Relaxed structures from a DFT study of Sn on In's site next to interstitial F in In2O3 (Ia-3)

They can include metastable forms and reference structures, such as a clean host or a free molecule. Learned potentials proposed many of the starting structures, and made any amorphous part.

A periodic cell (FIn63O96Sn), relaxed in HSE06:
161
Lattice="-10.1395 0 10.1395 -10.1395 0 -10.1395 0 -10.1395 -10.1395" pbc="T T T"
In -10.509 -10.125 -17.761
O -8.978 -9.014 -16.747
O -11.81 -8.965 -16.515
In -10.191 -7.634 -15.537
In -7.597 -9.765 -15.206
F -11.113 -9.107 -14.178
O -13.718 -8.952 -14.107
O -8.785 -8.38 -14.027
O -11.243 -6.54 -14.026
O -6.238 -8.95 -13.545
In -9.844 -10.133 -12.716
In -12.608 -7.664 -12.736
Sn -7.563 -7.583 -12.665
In -10.482 -5.056 -12.685
O -8.884 -6.223 -11.764
O -11.299 -9.048 -11.602
O -6.222 -6.695 -11.367
O -8.498 -8.9 -11.336
O -14.067 -8.576 -11.344
O -3.949 -8.565 -11.34
O -11.666 -6.274 -11.267
O -11.247 -3.51 -11.334
In -10.144 -7.612 -10.469
In -2.525 -9.793 -10.15
In -12.683 -9.808 -10.123
In -7.612 -5.401 -10.126
In -12.665 -4.738 -10.145
In -15.2 -7.607 -9.808
In -5.079 -7.631 -9.797
In -10.148 -2.528 -9.792
O -16.781 -8.943 -9.005
O -6.661 -8.949 -9.032
O -1.119 -8.561 -9.008
O -9.024 -6.627 -8.969
O -13.635 -6.268 -9.029
O -3.53 -6.262 -9.049
O -8.578 -3.868 -9.019
O -11.711 -1.2 -9.027
O -11.244 -8.571 -8.912
O -14.087 -3.507 -8.949
O -14.022 -9.022 -8.57
O -3.902 -9.034 -8.61
O -16.397 -6.191 -8.573
O -6.269 -6.188 -8.604
O -11.335 -3.951 -8.57
O -8.954 -1.104 -8.566
In -2.557 -7.585 -7.652
In -15.557 -10.135 -7.6
In -17.757 -7.596 -7.594
In -12.672 -7.608 -7.604
In -7.607 -7.608 -7.607
In -14.865 -5.064 -7.612
In -9.801 -5.062 -7.599
In -4.74 -5.062 -7.607
In -12.676 -2.525 -7.59
In -7.62 -2.519 -7.589
O -8.945 -9.023 -6.637
O -11.329 -6.191 -6.641
O -1.203 -6.19 -6.639
O -16.403 -3.956 -6.629
O -6.276 -3.946 -6.642
O -14.015 -1.12 -6.627
O -6.187 -8.571 -6.275
O -14.096 -6.639 -6.268
O -3.977 -6.612 -6.281
O -9.03 -3.502 -6.254
O -11.71 -8.946 -6.177
O -16.325 -8.566 -6.233
O -18.712 -6.253 -6.187
O -8.571 -6.26 -6.199
O -13.643 -3.884 -6.189
O -3.515 -3.862 -6.184
O -11.253 -1.559 -6.236
O -6.639 -1.179 -6.171
In -10.139 -7.612 -5.417
In -15.196 -2.525 -5.412
In -5.073 -2.529 -5.411
In -7.602 -9.796 -5.071
In -12.673 -5.43 -5.081
In -2.543 -5.396 -5.075
In -17.758 -4.72 -5.074
In -7.604 -4.723 -5.068
In -12.619 -0.311 -5.032
In -15.188 -7.601 -4.721
In -5.074 -7.6 -4.734
In -10.158 -2.56 -4.707
O -13.651 -8.949 -3.96
O -6.635 -6.259 -3.958
O -1.575 -3.839 -3.965
O -9.023 -8.573 -3.881
O -11.259 -6.663 -3.881
O -16.806 -6.268 -3.893
O -11.718 -3.945 -3.947
O -16.325 -3.512 -3.879
O -6.189 -3.496 -3.876
O -14.087 -1.569 -3.867
O -3.961 -1.558 -3.872
O -8.582 -1.13 -3.947
O -6.286 -9.031 -3.499
O -14.033 -6.188 -3.505
O -3.861 -6.197 -3.506
O -19.081 -3.949 -3.495
O -8.941 -3.943 -3.497
O -11.317 -1.316 -3.405
In -9.791 -10.138 -2.541
In -12.668 -7.611 -2.541
In -7.601 -7.607 -2.539
In -10.486 -5.082 -2.537
In -5.401 -5.076 -2.539
In -15.543 -5.048 -2.541
In -12.699 -2.586 -2.516
In -17.745 -2.531 -2.534
In -7.609 -2.519 -2.536
In -2.532 -2.533 -2.537
In -14.873 -0.005 -2.535
In -4.703 -0.003 -2.518
O -11.333 -9.032 -1.594
O -8.94 -6.186 -1.575
O -3.868 -3.958 -1.568
O -16.41 -1.127 -1.558
O -6.253 -1.117 -1.573
O -14.023 -3.976 -1.541
O -6.182 -6.638 -1.195
O -11.248 -3.536 -1.169
O -19.165 -1.569 -1.19
O -9.018 -1.536 -1.188
O -8.567 -8.948 -1.119
O -11.709 -6.273 -1.123
O -16.77 -3.9 -1.114
O -6.634 -3.876 -1.122
O -13.662 -1.207 -1.096
O -3.495 -1.198 -1.113
In -10.132 -7.603 -0.363
In -15.212 -2.532 -0.325
In -5.066 -2.544 -0.343
In -7.601 -5.412 0
In -12.659 -4.735 0.014
In -7.599 -0.35 -0.012
In -17.75 -0.34 0.007
In -10.137 -2.533 0.341
O -8.573 -3.874 1.117
O -11.706 -1.201 1.122
O -9.02 -6.634 1.189
O -14.096 -3.507 1.201
O -16.336 -1.566 1.205
O -6.183 -1.568 1.19
O -11.334 -3.956 1.582
O -8.943 -1.109 1.562
In -9.797 -5.076 2.542
In -12.675 -2.535 2.539
In -7.604 -2.534 2.534
In -10.483 -0.004 2.54
In -5.405 -0.009 2.539
O -14.02 -1.11 3.504
O -9.027 -3.493 3.878
O -11.257 -1.562 3.875
O -6.639 -1.195 3.954
In -12.674 -0.345 5.07
In -10.143 -2.526 5.412
O -8.572 -1.196 6.185
O -11.335 -1.107 6.635

A periodic cell (FIn63O96Sn), relaxed in DD-r2SCAN (23.2% exact exchange):
161
Lattice="-10.079 0 10.079 -10.079 0 -10.079 0 -10.079 -10.079" pbc="T T T"
In -10.446 -10.064 -17.654
O -8.923 -8.966 -16.645
O -11.74 -8.909 -16.41
In -10.133 -7.592 -15.442
In -7.551 -9.708 -15.114
F -11.057 -9.045 -14.086
O -13.638 -8.898 -14.026
O -8.741 -8.334 -13.937
O -11.17 -6.5 -13.94
O -6.205 -8.898 -13.463
In -12.529 -7.622 -12.662
In -9.785 -10.067 -12.643
Sn -7.52 -7.537 -12.588
In -10.419 -5.025 -12.607
O -8.831 -6.183 -11.693
O -11.233 -8.998 -11.53
O -8.446 -8.843 -11.264
O -13.984 -8.524 -11.278
O -3.931 -8.512 -11.274
O -6.184 -6.654 -11.3
O -11.178 -3.489 -11.267
O -11.598 -6.24 -11.196
In -10.084 -7.567 -10.404
In -12.608 -9.75 -10.061
In -2.511 -9.735 -10.088
In -7.568 -5.367 -10.065
In -12.59 -4.711 -10.084
In -15.11 -7.561 -9.75
In -5.05 -7.583 -9.738
In -10.088 -2.512 -9.733
O -16.681 -8.888 -8.954
O -6.622 -8.892 -8.98
O -13.554 -6.232 -8.977
O -3.511 -6.226 -8.997
O -8.528 -3.841 -8.967
O -11.643 -1.194 -8.975
O -11.174 -8.519 -8.855
O -1.11 -8.51 -8.95
O -8.973 -6.586 -8.912
O -14.006 -3.485 -8.892
O -3.877 -8.982 -8.557
O -6.235 -6.146 -8.55
O -13.936 -8.971 -8.518
O -16.302 -6.151 -8.521
O -11.27 -3.93 -8.518
O -8.899 -1.094 -8.514
In -15.464 -10.075 -7.553
In -12.598 -7.562 -7.558
In -7.562 -7.562 -7.56
In -2.543 -7.538 -7.606
In -14.778 -5.033 -7.566
In -9.744 -5.032 -7.553
In -4.713 -5.031 -7.561
In -17.653 -7.551 -7.548
In -12.601 -2.509 -7.543
In -7.576 -2.503 -7.542
O -8.89 -8.971 -6.597
O -11.265 -6.151 -6.601
O -1.2 -6.15 -6.6
O -16.308 -3.936 -6.588
O -6.242 -3.925 -6.601
O -13.928 -1.109 -6.584
O -16.227 -8.515 -6.198
O -6.149 -8.519 -6.238
O -14.017 -6.599 -6.232
O -3.956 -6.573 -6.244
O -8.52 -6.224 -6.157
O -8.979 -3.481 -6.218
O -11.182 -1.549 -6.2
O -11.642 -8.89 -6.136
O -18.603 -6.221 -6.144
O -13.562 -3.858 -6.148
O -3.494 -3.837 -6.143
O -6.599 -1.174 -6.13
In -10.079 -7.566 -5.383
In -15.105 -2.51 -5.378
In -5.043 -2.515 -5.377
In -7.557 -9.737 -5.039
In -12.599 -5.396 -5.05
In -2.528 -5.364 -5.044
In -17.653 -4.694 -5.042
In -7.56 -4.695 -5.036
In -12.542 -0.309 -4.998
In -15.1 -7.554 -4.694
In -5.045 -7.554 -4.705
In -10.098 -2.544 -4.678
O -13.571 -8.893 -3.938
O -8.973 -8.52 -3.854
O -11.19 -6.623 -3.855
O -16.709 -6.234 -3.871
O -6.596 -6.224 -3.935
O -11.649 -3.918 -3.925
O -1.566 -3.814 -3.943
O -16.225 -3.491 -3.852
O -8.532 -1.127 -3.927
O -6.15 -3.475 -3.849
O -14.006 -1.561 -3.839
O -3.94 -1.549 -3.846
O -6.252 -8.98 -3.476
O -3.834 -6.159 -3.482
O -13.948 -6.148 -3.483
O -18.965 -3.928 -3.473
O -8.886 -3.923 -3.475
O -11.252 -1.302 -3.384
In -9.734 -10.077 -2.525
In -12.594 -7.564 -2.524
In -7.556 -7.56 -2.523
In -10.423 -5.051 -2.521
In -15.451 -5.018 -2.523
In -5.368 -5.046 -2.523
In -12.624 -2.57 -2.499
In -17.639 -2.515 -2.518
In -7.565 -2.504 -2.519
In -2.518 -2.517 -2.52
In -14.786 -0.004 -2.519
In -4.677 -0.003 -2.503
O -11.269 -8.98 -1.583
O -8.885 -6.145 -1.564
O -3.843 -3.936 -1.557
O -6.22 -1.106 -1.563
O -13.938 -3.956 -1.529
O -16.315 -1.117 -1.547
O -6.143 -6.598 -1.189
O -11.179 -3.514 -1.164
O -19.053 -1.56 -1.184
O -8.969 -1.524 -1.184
O -8.517 -8.892 -1.108
O -11.64 -6.237 -1.112
O -16.672 -3.873 -1.104
O -6.595 -3.85 -1.111
O -13.58 -1.202 -1.085
O -3.476 -1.192 -1.102
In -10.072 -7.557 -0.359
In -15.123 -2.517 -0.321
In -5.036 -2.528 -0.339
In -7.556 -5.379 0.002
In -12.584 -4.707 0.016
In -17.645 -0.337 0.008
In -7.555 -0.346 -0.011
In -10.077 -2.516 0.338
O -8.522 -3.848 1.108
O -11.637 -1.195 1.114
O -8.97 -6.595 1.185
O -14.015 -3.484 1.198
O -16.236 -1.556 1.202
O -6.144 -1.557 1.186
O -11.269 -3.934 1.574
O -8.888 -1.099 1.554
In -9.74 -5.046 2.528
In -12.6 -2.519 2.526
In -7.558 -2.519 2.52
In -10.42 -0.004 2.527
In -5.372 -0.008 2.526
O -13.935 -1.1 3.485
O -8.976 -3.473 3.854
O -11.187 -1.553 3.851
O -6.6 -1.19 3.934
In -12.599 -0.342 5.041
In -10.082 -2.511 5.381
O -8.521 -1.191 6.146
O -11.27 -1.097 6.597
